Calculated properties

* m-ZrO2(-111) with 4.5 bridging OH nm⁻², after F substitution of 1.5 OH nm⁻², 1.33 nm² cell: r2SCAN+rVV10 (remark: from a provisional projection) mean F-Zr ICOHP (added F bonded to 1 Zr) -4.54 eV, mean F-Zr bond order ICOBI (added F bonded to 1 Zr) 0.53